Relaxed structures from a DFT study of these cases:
- bis(N,N'-diisopropylacetamidinato)cobalt adsorbed on amorphous Si3N4 with 4.3 NH2 and 4.3 NH per nm²
- the reaction N-H* + Co(iPr-amd)2 → N-Co(iPr-amd)* + HiPr-amd (Co(iPr-amd)2 = bis(N,N'-diisopropylacetamidinato)cobalt) on amorphous Si3N4 with 4.3 NH2 and 4.3 NH per nm²

They can include metastable forms and reference structures, such as a clean host or a free molecule. Learned potentials proposed many of the starting structures, and made any amorphous part.

A slab (C8CoH72N94Si62, net moment 3 μB), relaxed in r2SCAN+rVV10 with the first 78 atoms held:
237
Lattice="14.8504 0 0 -0.2059 15.6823 0 0 0 32.5" pbc="T T F"
H 13.02 4.703 6
H 5.492 12.544 6
H 11.577 2.737 6.169
H 2.224 5.796 6.18
H 4.048 10.578 6.169
H 9.546 13.637 6.18
H 4.895 0.087 6.398
H 6.408 2.757 6.418
H 12.217 7.928 6.398
H 13.73 10.598 6.418
H 0.223 4.558 6.589
H 7.545 12.399 6.589
H 4.157 3.87 6.727
H 11.479 11.711 6.727
H 0.017 7.137 6.786
H 7.34 14.978 6.786
Si 12.192 3.86 6.898
Si 4.664 11.701 6.898
H 9.923 7.277 7.009
H 2.395 15.118 7.009
H 13.265 0.943 7.178
H 5.736 8.784 7.178
N 12.342 7.451 7.282
N 4.814 15.292 7.282
H 1.965 1.413 7.474
N 8.97 2.868 7.483
N 0.587 4.529 7.536
Si 2.178 5.07 7.478
H 9.287 9.254 7.474
N 1.441 10.709 7.483
N 7.909 12.37 7.536
Si 9.501 12.911 7.478
N 3.631 4.099 7.553
H 8.647 6.42 7.608
H 5.314 6.986 7.606
N 10.953 11.94 7.553
H 1.118 14.262 7.608
H 12.636 14.827 7.606
Si 7.124 2.7 7.714
N 10.98 4.927 7.706
Si 14.446 10.541 7.714
N 3.452 12.768 7.706
N 5.484 6.014 7.828
N 12.807 13.855 7.828
Si 10.975 6.671 7.867
Si 13.918 7.426 7.882
Si 3.447 14.512 7.867
Si 6.389 15.267 7.882
N 8.33 5.551 8.019
N 0.802 13.392 8.019
N 13.073 3.293 8.276
N 5.545 11.134 8.276
N 2.119 1.667 8.433
Si 9.514 4.366 8.401
N 9.441 9.508 8.433
Si 1.986 12.207 8.401
N 6.909 1.189 8.522
Si 13.011 1.568 8.501
N 14.232 9.03 8.522
Si 5.483 9.41 8.501
Si 4.238 5.205 8.708
Si 11.56 13.046 8.708
Si 14.318 4.451 8.774
Si 6.811 5.541 8.783
N 2.79 6.118 8.84
Si 6.79 12.292 8.774
Si 14.133 13.382 8.783
N 10.112 13.959 8.84
Si 9.845 1.893 8.914
N 6.641 3.792 8.904
Si 2.317 9.734 8.914
N 13.964 11.633 8.904
N 11.346 1.037 8.985
N 3.818 8.878 8.985
N 14.023 6.166 9.137
N 6.495 14.007 9.137
N 10.729 7.092 9.543
N 3.201 14.934 9.543
Si 3.137 1.028 9.63
N 14.387 1.17 9.556
Si 0.961 2.192 9.616
Si 10.461 8.869 9.626
N 6.86 9.007 9.56
Si 8.284 10.033 9.616
N 9.864 3.39 9.787
Si 2.903 7.545 9.837
N 2.333 11.231 9.788
Si 10.223 15.385 9.839
N 9.028 0.713 9.898
N 1.5 8.55 9.891
N 4.623 1.685 10.003
Si 5.544 3.095 10.044
N 0.45 3.791 9.993
N 11.946 9.523 9.997
Si 12.863 10.938 10.038
N 7.77 11.63 9.995
Si 7.378 1.084 10.218
Si 14.706 8.928 10.217
N 4.68 4.536 10.345
N 6.426 6.384 10.318
N 11.999 12.376 10.342
N 13.739 14.233 10.315
N 2.146 1.867 10.809
Si 13.811 6.35 10.819
N 9.471 9.702 10.809
Si 6.265 14.186 10.823
Si 14.514 0.04 10.904
Si 6.988 7.872 10.898
N 6.799 2.487 11.095
Si 11.02 6.262 11.098
N 14.104 10.322 11.097
Si 3.487 14.101 11.103
N 6.352 0.114 11.256
N 12.517 5.333 11.274
N 13.682 7.954 11.257
N 4.976 13.166 11.269
Si 10.168 3.413 11.45
Si 5.724 5.368 11.513
N 3.523 7.368 11.455
Si 2.655 11.256 11.451
Si 13.043 13.214 11.508
N 10.837 15.201 11.457
Si 4.915 1.009 11.62
Si 0.71 4.349 11.612
N 0.409 5.986 11.578
N 8.428 7.309 11.623
Si 12.253 8.859 11.615
Si 8.023 12.182 11.618
N 7.711 13.816 11.591
N 0.9 15.146 11.611
N 9.952 5.093 11.75
N 11.691 2.647 11.844
N 4.181 10.503 11.835
N 2.423 12.932 11.761
N 3.538 15.511 12.146
N 2.308 4.328 12.241
N 11.085 7.665 12.15
N 9.627 12.167 12.235
N 13.7 0.766 12.263
Si 11.954 0.918 12.286
Si 2.678 2.657 12.273
Si 12.734 3.945 12.328
N 6.163 8.587 12.265
Si 4.413 8.789 12.274
Si 10.011 10.502 12.262
N 7.165 4.752 12.383
Si 8.52 5.782 12.429
Si 5.208 11.826 12.399
N 14.484 12.594 12.371
Si 0.988 13.625 12.425
N 9.086 2.676 12.549
Si 3.109 5.921 12.534
H 0.579 6.476 12.452
N 1.552 10.487 12.511
Si -0.084 10.913 12.541
Si 10.422 13.758 12.541
H 7.848 14.3 12.472
N 4.335 2.338 12.586
Si 7.438 3.066 12.552
N 14.386 3.497 12.569
N 11.658 10.173 12.587
N 6.871 11.304 12.579
Si 2.126 0.12 12.846
Si 9.468 7.956 12.845
N 4.758 5.661 12.901
N 12.073 13.495 12.895
H 9.486 2.013 13.205
Si 7.166 9.723 13.225
H 1.962 9.903 13.232
N 1.606 1.7 13.323
Si 14.674 1.921 13.302
N 8.943 9.541 13.318
H 12.13 10.456 13.439
H 4.778 2.582 13.465
H 5.084 5.161 13.716
H 12.416 13.044 13.73
N 2.119 6.493 13.807
N 9.451 14.298 13.842
N 11.347 0.875 13.914
N 9.012 6.632 13.883
N 3.817 8.76 13.912
N 1.458 14.479 13.878
N 6.736 2.486 14.033
N 12.173 4.452 13.951
N 14.064 10.352 14.029
N 4.787 12.422 13.957
H 11.176 4.284 14.059
H 12.289 5.458 14.065
H 3.881 12.852 14.072
H 6.789 1.487 14.196
H 2.222 7.423 14.183
H 14.172 9.367 14.243
H 9.49 15.231 14.218
H 11.9 1.556 14.442
H 4.097 7.927 14.419
H 4.213 9.547 14.417
H 8.926 13.637 14.39
H 11.362 15.673 14.364
H 1.72 5.828 14.45
H 9.594 6.236 14.607
H 2.004 14.111 14.642
N 13.996 2.008 14.844
N 6.524 9.659 14.833
H 14.347 10.886 14.841
H 5.035 11.852 14.754
H 7.098 2.955 14.855
H 14.388 6.655 14.94
H 6.394 8.713 15.171
H 14.149 1.207 15.446
Co 13.191 3.568 15.547
H 7.121 10.138 15.498
H 9.478 3.541 15.556
H 13.088 7.497 15.802
C 14.126 7.162 15.875
H -0.081 8.043 15.975
H 10.545 1.389 16.38
H 1.201 5.13 16.381
C 9.336 3.849 16.598
H 9.347 4.94 16.641
H 8.349 3.507 16.924
N 13.516 5.021 16.885
N 11.748 3.699 17.041
C 14.314 6.208 17.059
C 0.926 5.795 17.204
H 1.596 6.657 17.203
C 10.399 1.725 17.409
C 10.444 3.248 17.469
C 12.331 4.812 17.464
H 9.435 1.349 17.761
H 11.189 1.295 18.026
H 14.021 6.743 17.972
H 11.653 6.765 18.028
H 1.074 5.234 18.128
H 10.257 3.544 18.511
C 11.744 5.769 18.466
H 10.761 5.454 18.805
H 12.398 5.857 19.335

A slab (H56N92Si62), relaxed in r2SCAN+rVV10 with the first 78 atoms held:
210
Lattice="14.8504 0 0 -0.2059 15.6823 0 0 0 32.5" pbc="T T F"
H 13.02 4.703 6
H 5.492 12.544 6
H 11.577 2.737 6.169
H 2.224 5.796 6.18
H 4.048 10.578 6.169
H 9.546 13.637 6.18
H 4.895 0.087 6.398
H 6.408 2.757 6.418
H 12.217 7.928 6.398
H 13.73 10.598 6.418
H 0.223 4.558 6.589
H 7.545 12.399 6.589
H 4.157 3.87 6.727
H 11.479 11.711 6.727
H 0.017 7.137 6.786
H 7.34 14.978 6.786
Si 12.192 3.86 6.898
Si 4.664 11.701 6.898
H 9.923 7.277 7.009
H 2.395 15.118 7.009
H 13.265 0.943 7.179
H 5.736 8.784 7.179
N 12.342 7.451 7.282
N 4.814 15.292 7.282
H 1.965 1.413 7.474
N 8.97 2.868 7.483
N 0.587 4.529 7.536
Si 2.178 5.07 7.478
H 9.287 9.254 7.474
N 1.441 10.709 7.483
N 7.909 12.37 7.536
Si 9.501 12.911 7.478
N 3.631 4.099 7.553
H 8.647 6.42 7.608
H 5.314 6.986 7.606
N 10.953 11.94 7.553
H 1.118 14.262 7.608
H 12.636 14.827 7.606
Si 7.124 2.7 7.714
N 10.98 4.927 7.706
Si 14.446 10.541 7.714
N 3.452 12.768 7.706
N 5.484 6.014 7.828
N 12.807 13.855 7.828
Si 10.975 6.671 7.867
Si 13.918 7.426 7.882
Si 3.447 14.512 7.867
Si 6.389 15.267 7.882
N 8.33 5.551 8.019
N 0.802 13.392 8.019
N 13.073 3.293 8.275
N 5.545 11.134 8.275
N 2.119 1.667 8.433
Si 9.514 4.366 8.401
N 9.441 9.508 8.433
Si 1.986 12.207 8.401
N 6.909 1.189 8.522
Si 13.011 1.568 8.501
N 14.232 9.03 8.522
Si 5.483 9.409 8.501
Si 4.238 5.205 8.707
Si 11.56 13.046 8.707
Si 14.318 4.451 8.774
Si 6.811 5.541 8.783
N 2.79 6.118 8.839
Si 6.79 12.292 8.774
Si 14.133 13.382 8.783
N 10.112 13.959 8.839
Si 9.845 1.893 8.914
N 6.641 3.792 8.904
Si 2.317 9.735 8.914
N 13.963 11.633 8.904
N 11.346 1.037 8.985
N 3.818 8.878 8.985
N 14.023 6.166 9.137
N 6.495 14.007 9.137
N 10.729 7.092 9.543
N 3.201 14.934 9.543
Si 3.139 1.026 9.628
N 14.388 1.166 9.558
Si 0.961 2.192 9.616
Si 10.461 8.868 9.628
N 6.86 9.009 9.56
Si 8.285 10.035 9.617
N 9.856 3.392 9.786
Si 2.902 7.545 9.837
N 2.334 11.232 9.788
Si 10.225 15.387 9.838
N 9.028 0.708 9.889
N 1.5 8.55 9.891
N 4.623 1.684 9.998
Si 5.543 3.096 10.039
N 0.441 3.787 10.002
N 11.946 9.524 9.999
Si 12.865 10.937 10.04
N 7.771 11.632 9.996
Si 7.383 1.085 10.216
Si 14.704 8.925 10.216
N 4.677 4.535 10.343
N 6.42 6.386 10.317
N 12 12.375 10.344
N 13.744 14.226 10.316
N 2.149 1.867 10.806
Si 13.798 6.342 10.823
N 9.472 9.708 10.808
Si 6.271 14.185 10.823
Si 14.512 0.033 10.897
Si 6.987 7.873 10.897
N 6.79 2.484 11.093
Si 11.022 6.257 11.099
N 14.112 10.324 11.095
Si 3.495 14.101 11.101
N 6.358 0.112 11.253
N 12.508 5.324 11.272
N 13.68 7.952 11.254
N 4.98 13.166 11.269
Si 10.181 3.415 11.446
Si 5.721 5.368 11.511
N 3.517 7.37 11.457
Si 2.658 11.259 11.45
Si 13.044 13.211 11.511
N 10.842 15.212 11.458
Si 4.928 1.014 11.614
Si 0.697 4.336 11.627
N 0.388 5.97 11.596
N 8.428 7.309 11.617
Si 12.25 8.854 11.615
Si 8.029 12.184 11.62
N 7.716 13.817 11.592
N 0.897 15.153 11.619
N 11.71 2.662 11.808
N 9.954 5.093 11.758
N 4.183 10.504 11.835
N 2.425 12.937 11.759
N 11.079 7.667 12.147
N 3.549 15.514 12.141
N 2.305 4.33 12.24
N 9.632 12.173 12.243
N 13.686 0.749 12.262
Si 11.937 0.954 12.273
Si 2.694 2.665 12.258
N 6.163 8.587 12.265
Si 4.413 8.789 12.274
Si 10.015 10.506 12.263
Si 12.726 3.969 12.397
N 7.163 4.752 12.376
Si 8.519 5.781 12.425
Si 5.212 11.826 12.398
N 14.487 12.595 12.377
Si 0.991 13.627 12.427
N 9.083 2.642 12.505
Si 7.448 3.067 12.539
Si 3.102 5.923 12.536
H 0.544 6.464 12.47
N 1.558 10.493 12.514
Si -0.08 10.911 12.54
Si 10.428 13.77 12.542
H 7.858 14.306 12.47
N 4.344 2.34 12.58
N 14.394 3.464 12.6
N 11.663 10.176 12.585
N 6.874 11.305 12.579
Si 2.145 0.119 12.841
Si 9.465 7.957 12.842
N 4.753 5.662 12.899
N 12.079 13.505 12.899
Si 14.698 1.871 13.235
H 9.505 2.09 13.244
Si 7.169 9.724 13.223
H 1.969 9.905 13.231
N 1.627 1.707 13.314
N 8.944 9.543 13.316
H 4.797 2.589 13.453
H 12.124 10.436 13.451
H 5.08 5.164 13.715
H 12.409 13.021 13.721
N 2.122 6.486 13.823
N 9.462 14.334 13.833
N 11.328 0.965 13.902
N 8.997 6.638 13.879
N 3.814 8.759 13.911
N 1.472 14.483 13.88
N 6.753 2.499 14.03
N 12.197 4.446 13.969
H 11.592 5.25 14.041
N 14.074 10.345 14.032
N 4.79 12.42 13.958
H 3.878 12.836 14.071
H 6.867 1.512 14.23
H 2.216 7.417 14.198
H 14.194 9.36 14.239
H 9.52 15.28 14.176
H 11.657 1.8 14.382
H 1.682 5.821 14.439
H 4.096 7.924 14.414
H 4.216 9.543 14.418
H 8.953 13.691 14.417
H 11.605 0.165 14.459
H 9.556 6.244 14.622
H 2.036 14.105 14.626
H 12.876 4.421 14.714
N 14.089 1.752 14.845
H 7.057 3.022 14.841
N 6.525 9.66 14.832
H 14.365 10.878 14.841
H 5.038 11.844 14.75
H 13.86 0.806 15.119
H 6.402 8.713 15.171
H 14.729 2.128 15.535
H 7.121 10.142 15.494

A slab (C8CoH72N94Si62, net moment 3 μB), relaxed in r2SCAN+rVV10 with the first 78 atoms held:
237
Lattice="14.8504 0 0 -0.2059 15.6823 0 0 0 32.5" pbc="T T F"
H 13.02 4.703 6
H 5.492 12.544 6
H 11.577 2.737 6.169
H 2.224 5.796 6.18
H 4.048 10.578 6.169
H 9.546 13.637 6.18
H 4.895 0.087 6.398
H 6.408 2.757 6.418
H 12.217 7.928 6.398
H 13.73 10.598 6.418
H 0.223 4.558 6.589
H 7.545 12.399 6.589
H 4.157 3.87 6.727
H 11.479 11.711 6.727
H 0.017 7.137 6.786
H 7.34 14.978 6.786
Si 12.192 3.86 6.898
Si 4.664 11.701 6.898
H 9.923 7.277 7.009
H 2.395 15.118 7.009
H 13.265 0.943 7.178
H 5.736 8.784 7.178
N 12.342 7.451 7.282
N 4.814 15.292 7.282
H 1.965 1.413 7.474
N 8.97 2.868 7.483
N 0.587 4.529 7.536
Si 2.178 5.07 7.478
H 9.287 9.254 7.474
N 1.441 10.709 7.483
N 7.909 12.37 7.536
Si 9.501 12.911 7.478
N 3.631 4.099 7.553
H 8.647 6.42 7.608
H 5.314 6.986 7.606
N 10.953 11.94 7.553
H 1.118 14.262 7.608
H 12.636 14.827 7.606
Si 7.124 2.7 7.714
N 10.98 4.927 7.706
Si 14.446 10.541 7.714
N 3.452 12.768 7.706
N 5.484 6.014 7.828
N 12.807 13.855 7.828
Si 10.975 6.671 7.867
Si 13.918 7.426 7.882
Si 3.447 14.512 7.867
Si 6.389 15.267 7.882
N 8.33 5.551 8.019
N 0.802 13.392 8.019
N 13.073 3.293 8.275
N 5.545 11.134 8.275
N 2.119 1.667 8.433
Si 9.514 4.366 8.401
N 9.441 9.508 8.433
Si 1.986 12.207 8.401
N 6.909 1.189 8.522
Si 13.011 1.568 8.501
N 14.232 9.03 8.522
Si 5.483 9.41 8.501
Si 4.238 5.205 8.708
Si 11.56 13.046 8.708
Si 14.318 4.451 8.774
Si 6.811 5.541 8.783
N 2.79 6.118 8.839
Si 6.79 12.292 8.774
Si 14.133 13.382 8.783
N 10.112 13.959 8.839
Si 9.845 1.893 8.914
N 6.641 3.792 8.904
Si 2.317 9.734 8.914
N 13.964 11.633 8.904
N 11.346 1.037 8.985
N 3.818 8.878 8.985
N 14.023 6.166 9.137
N 6.495 14.007 9.137
N 10.729 7.092 9.543
N 3.201 14.934 9.543
Si 3.139 1.026 9.629
N 14.39 1.166 9.559
Si 0.963 2.194 9.615
Si 10.462 8.867 9.628
N 6.86 9.012 9.56
Si 8.286 10.037 9.616
N 9.848 3.391 9.783
Si 2.903 7.546 9.836
N 2.335 11.233 9.788
Si 10.224 15.387 9.836
N 9.028 0.709 9.892
N 1.501 8.55 9.891
N 4.621 1.686 9.999
Si 5.541 3.098 10.038
N 0.451 3.79 9.995
N 11.946 9.525 9.999
Si 12.867 10.936 10.04
N 7.772 11.635 9.997
Si 7.382 1.085 10.216
Si 14.705 8.924 10.216
N 4.678 4.536 10.345
N 6.421 6.388 10.315
N 12.002 12.375 10.345
N 13.746 14.223 10.317
N 2.147 1.865 10.811
Si 13.798 6.341 10.827
N 9.472 9.712 10.807
Si 6.273 14.184 10.822
Si 14.515 0.029 10.892
Si 6.989 7.875 10.896
N 6.78 2.48 11.1
Si 11.028 6.257 11.105
N 14.117 10.325 11.092
Si 3.498 14.1 11.1
N 6.359 0.11 11.253
N 12.513 5.325 11.286
N 13.681 7.953 11.253
N 4.983 13.166 11.269
Si 10.185 3.416 11.439
Si 2.659 11.258 11.45
Si 5.724 5.372 11.51
N 3.523 7.372 11.455
Si 13.047 13.207 11.513
N 10.842 15.211 11.456
Si 4.933 1.018 11.614
Si 0.704 4.342 11.618
N 0.397 5.976 11.59
N 8.427 7.312 11.62
Si 12.249 8.853 11.615
Si 8.032 12.183 11.62
N 7.719 13.818 11.592
N 0.897 15.151 11.622
N 9.953 5.093 11.75
N 11.711 2.649 11.77
N 4.186 10.505 11.831
N 2.428 12.937 11.76
N 11.076 7.673 12.142
N 3.552 15.515 12.139
N 2.308 4.331 12.244
N 9.635 12.174 12.244
N 13.687 0.746 12.261
Si 11.934 0.958 12.254
Si 2.695 2.668 12.261
N 6.165 8.59 12.264
Si 4.416 8.791 12.272
Si 10.017 10.506 12.262
Si 12.713 3.966 12.422
N 7.167 4.756 12.372
Si 8.525 5.784 12.424
Si 5.214 11.824 12.398
N 14.489 12.591 12.381
Si 0.992 13.623 12.428
N 9.085 2.657 12.51
Si 7.447 3.074 12.54
Si 3.106 5.929 12.536
H 0.544 6.459 12.471
N 1.561 10.494 12.517
Si -0.078 10.906 12.542
Si 10.432 13.768 12.543
H 7.848 14.307 12.471
N 4.339 2.333 12.591
N 14.401 3.458 12.574
N 11.667 10.181 12.582
N 6.877 11.307 12.581
Si 2.152 0.113 12.838
Si 9.469 7.956 12.843
N 4.755 5.661 12.899
N 12.083 13.509 12.899
Si 14.712 1.876 13.188
H 9.49 2.052 13.213
Si 7.173 9.723 13.223
H 1.973 9.903 13.23
N 1.623 1.7 13.321
N 8.948 9.544 13.317
H 4.807 2.617 13.445
H 12.119 10.429 13.455
H 5.085 5.173 13.719
H 12.413 13.029 13.724
N 2.124 6.503 13.812
N 11.332 0.993 13.886
N 9.01 6.633 13.88
N 3.82 8.767 13.909
N 9.485 14.326 13.851
N 1.477 14.482 13.882
N 6.75 2.512 14.034
N 12.267 4.289 14.02
N 14.076 10.329 14.028
N 4.791 12.414 13.959
H 3.868 12.808 14.075
H 6.818 1.518 14.222
H 11.388 4.767 14.177
H 2.216 7.44 14.175
H 14.174 9.339 14.22
H 9.477 15.285 14.158
H 11.523 1.883 14.343
H 1.698 5.849 14.447
H 4.089 7.93 14.416
H 4.226 9.549 14.416
H 8.919 13.694 14.391
H 11.541 0.217 14.5
H 9.611 6.24 14.591
H 2.053 14.1 14.618
H 5.048 11.835 14.747
H 7.094 3.011 14.845
N 6.53 9.658 14.833
H 14.38 10.842 14.846
N 14.156 1.8 14.87
H 13.548 1.005 15.034
H 6.402 8.71 15.167
H 0.108 1.7 15.485
Co 13.258 3.625 15.471
H 7.133 10.132 15.496
H 1.616 4.07 15.596
H 9.971 3.048 15.916
H 0.393 6.409 16.15
C 1.856 4.061 16.664
H 9.801 4.615 16.716
H 2.813 4.567 16.809
C 9.821 3.537 16.884
H 1.97 3.015 16.956
N 14.337 4.108 17.084
H 11.114 1.113 17.181
N 12.204 3.569 17.244
C 0.683 6.233 17.189
H 8.853 3.228 17.287
H 1.648 6.713 17.374
C 0.736 4.726 17.458
C 10.955 3.162 17.836
H -0.069 6.712 17.82
C 13.29 3.949 17.898
C 10.949 1.658 18.115
H 9.996 1.332 18.539
H 0.941 4.576 18.528
H 11.748 1.389 18.808
H 10.78 3.69 18.785
C 13.376 4.173 19.382
H 13.6 5.22 19.597
H 14.187 3.577 19.804
H 12.451 3.907 19.889

A slab (C16CoH90N96Si62, net moment 3 μB), relaxed in r2SCAN+rVV10 with the first 78 atoms held:
265
Lattice="14.8504 0 0 -0.2059 15.6823 0 0 0 32.5" pbc="T T F"
H 13.02 4.703 6
H 5.492 12.544 6
H 11.577 2.737 6.169
H 2.224 5.796 6.18
H 4.048 10.578 6.169
H 9.546 13.637 6.18
H 4.895 0.087 6.398
H 6.408 2.757 6.418
H 12.217 7.928 6.398
H 13.73 10.598 6.418
H 0.223 4.558 6.589
H 7.545 12.399 6.589
H 4.157 3.87 6.727
H 11.479 11.711 6.727
H 0.017 7.137 6.786
H 7.34 14.978 6.786
Si 12.192 3.86 6.898
Si 4.664 11.701 6.898
H 9.923 7.277 7.009
H 2.395 15.118 7.009
H 13.265 0.943 7.179
H 5.736 8.784 7.179
N 12.342 7.451 7.282
N 4.814 15.292 7.282
H 1.965 1.413 7.474
N 8.97 2.868 7.483
N 0.587 4.529 7.536
Si 2.178 5.07 7.478
H 9.287 9.254 7.474
N 1.441 10.709 7.483
N 7.909 12.37 7.536
Si 9.501 12.911 7.478
N 3.631 4.099 7.553
H 8.647 6.42 7.608
H 5.314 6.986 7.606
N 10.953 11.94 7.553
H 1.118 14.262 7.608
H 12.636 14.827 7.606
Si 7.124 2.7 7.714
N 10.98 4.927 7.706
Si 14.446 10.541 7.714
N 3.452 12.768 7.706
N 5.484 6.014 7.828
N 12.807 13.855 7.828
Si 10.975 6.671 7.867
Si 13.918 7.426 7.882
Si 3.447 14.512 7.867
Si 6.389 15.267 7.882
N 8.33 5.551 8.019
N 0.802 13.392 8.019
N 13.073 3.293 8.275
N 5.545 11.134 8.275
N 2.119 1.667 8.433
Si 9.514 4.366 8.401
N 9.441 9.508 8.433
Si 1.986 12.207 8.401
N 6.909 1.189 8.522
Si 13.011 1.568 8.501
N 14.232 9.03 8.522
Si 5.483 9.409 8.501
Si 4.238 5.205 8.707
Si 11.56 13.046 8.707
Si 14.318 4.451 8.774
Si 6.811 5.541 8.783
N 2.79 6.118 8.839
Si 6.79 12.292 8.774
Si 14.133 13.382 8.783
N 10.112 13.959 8.839
Si 9.845 1.893 8.914
N 6.641 3.792 8.904
Si 2.317 9.735 8.914
N 13.963 11.633 8.904
N 11.346 1.037 8.985
N 3.818 8.878 8.985
N 14.023 6.166 9.137
N 6.495 14.007 9.137
N 10.729 7.092 9.543
N 3.201 14.934 9.543
Si 3.139 1.027 9.628
N 14.389 1.168 9.559
Si 0.963 2.195 9.617
Si 10.463 8.867 9.627
N 6.857 9.01 9.564
Si 8.284 10.034 9.617
N 9.861 3.39 9.787
Si 2.904 7.547 9.839
N 2.324 11.234 9.785
Si 10.227 15.388 9.834
N 9.028 0.707 9.89
N 1.502 8.553 9.896
N 4.624 1.682 9.998
Si 5.543 3.094 10.037
N 0.448 3.791 9.998
N 11.948 9.526 9.996
Si 12.865 10.938 10.04
N 7.757 11.626 10.006
Si 7.382 1.082 10.216
Si 14.705 8.927 10.216
N 4.676 4.531 10.34
N 6.413 6.387 10.316
N 11.999 12.377 10.344
N 13.743 14.228 10.317
N 2.15 1.868 10.808
Si 13.799 6.344 10.824
N 9.477 9.717 10.802
Si 6.272 14.179 10.826
Si 14.516 0.033 10.896
Si 6.989 7.871 10.897
N 6.787 2.479 11.095
Si 11.022 6.26 11.099
N 14.113 10.326 11.095
Si 3.498 14.098 11.106
N 6.357 0.108 11.253
N 12.508 5.326 11.269
N 13.683 7.955 11.253
N 4.987 13.159 11.293
Si 10.186 3.421 11.449
Si 2.645 11.257 11.442
Si 5.72 5.365 11.508
N 3.521 7.376 11.462
Si 13.039 13.215 11.511
N 10.847 15.216 11.451
Si 4.93 1.015 11.614
Si 0.702 4.343 11.623
N 0.393 5.977 11.593
N 8.442 7.313 11.586
Si 12.253 8.856 11.611
Si 8.019 12.173 11.632
N 7.706 13.804 11.602
N 0.901 15.15 11.615
N 11.713 2.666 11.827
N 9.95 5.097 11.753
N 4.172 10.49 11.79
N 2.425 12.933 11.762
N 11.082 7.675 12.136
N 3.552 15.511 12.146
N 2.306 4.334 12.245
N 9.629 12.178 12.241
N 13.694 0.749 12.264
Si 11.945 0.955 12.269
Si 2.693 2.667 12.262
N 6.166 8.584 12.28
Si 4.417 8.789 12.276
Si 10.024 10.513 12.251
Si 12.735 3.988 12.402
N 7.163 4.753 12.372
Si 8.515 5.791 12.423
Si 5.201 11.773 12.385
N 14.482 12.597 12.379
Si 0.988 13.626 12.427
N 9.087 2.653 12.512
Si 7.449 3.07 12.538
Si 3.105 5.928 12.541
H 0.536 6.462 12.473
N 1.553 10.513 12.529
Si -0.091 10.912 12.545
Si 10.421 13.777 12.529
H 7.887 14.302 12.47
N 4.341 2.338 12.584
N 14.398 3.467 12.585
N 11.672 10.186 12.577
N 6.868 11.291 12.614
Si 2.145 0.119 12.84
Si 9.472 7.961 12.827
N 4.752 5.655 12.891
N 12.071 13.51 12.901
Si 14.697 1.885 13.226
H 9.499 2.072 13.233
H 1.939 9.849 13.189
N 1.623 1.704 13.315
N 8.964 9.549 13.305
Si 7.199 9.688 13.254
H 4.799 2.597 13.451
H 12.115 10.434 13.456
H 5.087 5.181 13.717
H 12.396 12.998 13.709
N 2.127 6.514 13.816
N 8.985 6.661 13.849
N 9.413 14.393 13.775
N 11.355 0.936 13.91
N 3.809 8.863 13.906
N 1.469 14.483 13.879
N 6.755 2.485 14.024
N 12.297 4.575 13.954
N 14.06 10.337 14.033
N 4.662 12.095 14.008
H 11.408 5.037 14.083
H 3.753 12.539 14.071
H 9.571 15.334 14.108
H 6.871 1.495 14.207
H 2.247 7.446 14.181
H 14.105 9.339 14.206
H 3.95 9.785 14.312
H 11.65 0.113 14.425
H 11.748 1.733 14.403
H 1.683 5.868 14.449
H 9.093 13.759 14.49
H 4.085 8.141 14.558
H 5.318 12.612 14.579
H 2.034 14.106 14.626
H 9.372 6.394 14.746
N 14.059 1.818 14.836
H 7.074 2.994 14.84
H 12.578 4.049 14.769
N 6.812 9.458 14.943
H 14.411 10.814 14.854
H 9.496 11.719 14.976
H 13.937 0.872 15.176
H 5.331 6.811 15.194
H 11.591 7.142 15.22
H 5.827 9.416 15.169
H 11.147 12.17 15.43
H 14.656 2.301 15.498
H 7.221 10.213 15.492
H 10.743 9.825 15.833
C 10.176 11.849 15.82
H 6.212 4.651 15.95
H 4.055 5.838 15.962
H 9.384 3.936 16.063
C 4.988 6.378 16.136
C 11.807 7.16 16.29
H 12.841 6.834 16.426
H 9.8 12.651 16.458
Co 7.982 8.172 16.582
H 11.718 8.187 16.643
C 10.311 10.519 16.563
H 11.049 5.223 16.748
C 6.081 5.471 16.679
N 7.291 6.258 16.775
N 9.478 6.621 16.802
H 4.796 7.189 16.843
H 7.849 3.658 16.904
C 8.768 4.239 16.916
C 8.503 5.722 16.86
N 9.036 9.922 16.904
C 10.858 6.258 17.072
H 4.547 9.494 17.215
H 5.118 11.163 17.323
H 12.306 10.84 17.351
C 11.303 10.616 17.726
H 9.322 3.973 17.819
C 8.172 10.36 17.814
H 4.742 4.264 17.891
C 4.838 10.286 17.912
C 5.654 4.854 18.013
N 7.161 9.512 17.962
H 11.345 9.672 18.271
H 9.146 12.225 18.321
H 6.427 4.206 18.427
H 11.035 11.4 18.437
H 7.388 12.261 18.446
H 3.964 10.539 18.518
C 11.152 6.344 18.571
C 8.276 11.643 18.6
H 5.462 5.642 18.742
H 12.194 6.097 18.79
C 6.007 9.81 18.781
H 10.952 7.359 18.922
H 5.375 7.759 18.908
H 10.509 5.667 19.138
H 6.239 10.613 19.494
C 5.613 8.578 19.586
H 8.337 11.43 19.67
H 6.438 8.253 20.221
H 4.74 8.776 20.212
